- P42/mnm IrO2(100) on P-3m1 Ho2O2Se(01-11): r²SCAN+rVV10 shortest distance across 1.94 Å, interface dipole 1.26 eV
- I4/mmm MoSi2(110) on P63/mmc Al5C3N(0001): r²SCAN+rVV10 shortest distance across 1.99 Å, interface dipole 0.91 eV
- rock-salt GdSb(100) deposited on monoclinic AlNbO₄(001): r²SCAN+rVV10 shortest distance across 2.41 Å, interface dipole 0.45 eV
- I4/mcm Ta5Ge3(101) on P3221 SiO2(10-10): r²SCAN+rVV10 shortest distance across 1.89 Å
- hexagonal Nb₄AlC₃(0001) deposited on TaN(112̄0) [P6̄2m]: r²SCAN+rVV10 shortest distance across 2.04 Å
- Pm-3m Sc3InN(110) on Pnma LaYO3(001): r²SCAN+rVV10 shortest distance across 2.03 Å
- Im-3m Li(111) on Pnma MgB4(100): r²SCAN+rVV10 shortest distance across 2.15 Å
- tetragonal Ni₃P(110) deposited on cubic AlP(110): r²SCAN+rVV10 shortest distance across 2.18 Å, interface dipole 0.00 eV
- Pnnm PtGe2(010) on P42/nmc Zn3P2(001): r²SCAN+rVV10 shortest distance across 2.37 Å, interface dipole 0.42 eV
- cubic LaSe(100) deposited on hexagonal GaN(101̄0): r²SCAN+rVV10 shortest distance across 2.48 Å, interface dipole -1.97 eV
- Pm-3m YZn(110) on Pnma BaCu2S2(001): r²SCAN+rVV10 shortest distance across 2.37 Å, interface dipole -0.76 eV
- cubic VH₂(111) deposited on rhombohedral Sb₂Te₃(0001): r²SCAN+rVV10 shortest distance across 2.61 Å, interface dipole 0.13 eV